First-principles data

compound	case	functional	remark	shortest bond from adsorbate C to surface Ru [Å]	largest change in C-N bond length on adsorption [Å]
1,3-dimethylimidazol-2-ylidene adsorbed on Ru(0001), with a full layer of H in fcc hollows	non-dissociative adsorption, θ = 0.99 nm⁻²	r2SCAN+rVV10	at best metastable, as a reacted form is lower in r2SCAN+rVV10	2.06	0.014